transition-state theory on HSE06-D3(BJ)//r²SCAN+rVV10 gives the reaction O-[C3H9Si]* + MoO2Cl2 → O-MoOCl2(O[C3H9Si])* at a full inhibitor layer of (dimethylamino)trimethylsilane (bound by SiMe3(NMe2) + H* → SiC3H9* + C2H7N; 2.7 per nm²) on amorphous Al2O3 film surface with an areal OH density of 7.2/nm² (1.11 nm² slab cell, gas phase at 10 Pa) (remark: not checked against measurements; one patch of a glass that a learned potential made; the product can fall back, so it assumes a further step that takes 1 s; the slab has a lower form; with estimated vibrations) a log10(net TOF / s⁻¹) at 250 °C, without competing reactions of -6.0, a log10(net TOF / s⁻¹) at 400 °C, without competing reactions of -4.9 and a log10(net TOF / s⁻¹) at 550 °C, without competing reactions of -5.7. transition-state theory on r²SCAN+rVV10 predicts that the reaction Hf(MeCp)2Me(OMe) → Hf(MeCp)2(OMe)* + Me* (Hf(MeCp)2Me(OMe) = methoxo(methyl)bis(methylcyclopentadienyl)hafnium) at a full inhibitor layer of butylphosphonic acid (bound by BuPO3H2 → PC4H10O3* + ½ H2; 5.7 per nm²), less one molecule per cell, on bare Ru(0001) slab (1.57 nm² slab cell, gas phase at 10 Pa) (remark: not checked against measurements; a surface atom is drawn up, over an unknown barrier; from a constrained structure, not a true saddle; the final products' energy is unknown; the reference layer relaxed to a lower form; with estimated vibrations) has a log10(net TOF / s⁻¹) at 150 °C, without competing reactions of -85.9, a log10(net TOF / s⁻¹) at 250 °C, without competing reactions of -70.3 and a log10(net TOF / s⁻¹) at 350 °C, without competing reactions of -59.8.